Simulation summary

Formula, Symmetry, Functional, Magnetic moment [Bohr magnetons per atom]
Cr₅Y₁₂C₁₅, No. 189, r2SCAN, 0.00
SnCrRbSe₄, No. 6, r2SCAN+rVV10, 0.00
ZnBiCa₂O₅, No. 36, r2SCAN, 0.00
ZnFe₂Ta, No. 225, r2SCAN, 0.00
NaSrCeF6, P3, r2SCAN+U, 0.00
NpZnBa₂O₆, No. 225, r2SCAN, 0.00
CuSc₈Te₃, No. 6, r2SCAN, 0.00
Mn₂BiTlO₆, No. 146, r2SCAN+U, 0.80
MoZnF₅, No. 14, r2SCAN+U, 0.43
PbIn2NpCl8, P2/m, r2SCAN+rVV10, 0.25
InTiCo₂, No. 225, r2SCAN, 0.00
VPS₄, No. 12, r2SCAN+rVV10, 0.00
Ni₅Cs₆F₁₆, No. 64, r2SCAN+U, 0.00
MgV₆O₁₄(OH)₂·2H₂O, No. 1, r2SCAN+U, 0.00
Mn₅O₈, No. 12, r2SCAN+U, 0.00
ScCuAgF₆, No. 15, r2SCAN, 0.00
InFeMn₇Nb₃, No. 156, r2SCAN, 0.00
LiK₂F₄, No. 12, r2SCAN, 0.14
Lu₂EuS₃, No. 164, r2SCAN, 1.17
Na3Np2TaN6, C2/m, r2SCAN, 0.33
UCeBa₂O₆, No. 87, r2SCAN+U, 0.00
NiCa₄Ba₂, No. 139, r2SCAN, 0.06
Cu₇La₂Ba₄O₁₅, No. 65, r2SCAN, 0.00
PdNiY₂O₆, No. 12, r2SCAN+U, 0.00
ZnPuF₆·3H₂O, No. 2, r2SCAN+U, 0.24
TiRh2Sn2, Pmmn, r2SCAN, 0.06
V₂USe₆, No. 12, r2SCAN+rVV10, 0.44
IrLa₈Ge₂, No. 12, r2SCAN, 0.00
Mn₃CaGe₂, No. 194, r2SCAN, 0.55
Fe₅WV₆, No. 71, r2SCAN, 0.31
Sc₃MnN₄, No. 65, r2SCAN, 0.00
Cu₆La₂Sr₂Ba₂O₁₃, No. 42, r2SCAN, 0.00